[RPBE] polydymite (trinickel tetrasulfide): average DOS within approximately ±0.4 eV of the Fermi level = 0.561 states/eV per atom